{"formula": "LiNiMn2F7", "sg": "Imma, No. 74", "xc": "r2SCAN+U", "remark": "the magnetic order is undecided", "maximum local magnetic moment [Bohr magnetons]": 4.41, "μ_0M_s [T]": 0.00, "magnetic energy difference ΔE = E_other − E_FM (lowest-energy other order) [meV per magnetic atom]": -6}
{"formula": "Na3SbO4 (trisodium antimonate)", "sg": "P2/c, No. 13", "xc": "HSE06", "calculated direct gap E_g^dir [eV]": 4.15}